At the CAM-B3LYP level, ZnCd<sub>5</sub>O<sub>6</sub> (P31m, #157) (remark: doubtful: it includes the strain energy of another functional's geometry) shows a mixing enthalpy with respect to P63mc ZnO and P63mc CdO of 8.913 meV atom⁻¹.